Calculated properties

| Crystal | System | Functional | Remark | Estimated outward kinetic energy of the ejected HfCl₂O after a recoil of 16.03 eV [eV] | Estimated outward kinetic energy of the ejected HfCl₂O after a recoil of 17.09 eV [eV] | Estimated outward kinetic energy of the ejected HfCl₂O after a recoil of 20.19 eV [eV] | Estimated outward kinetic energy of the ejected HfCl₂O after a recoil of 33.65 eV [eV] |
|---|---|---|---|---|---|---|---|
| reconstructed bare monoclinic HfO₂(001) with O then replaced by 2 Cl at 2.8 per nm² | recoil ejection of Hf from the surface, kick along the outward normal to Hf, 4 Hf-O and 2 Hf-Cl bonds to the surface, 3.39 Å below the highest atom, 1.06 nm² cell at 0 K | r²SCAN molecular dynamics | not checked against measurements | 1.02 | 1.96 | 5.35 | 16.51 |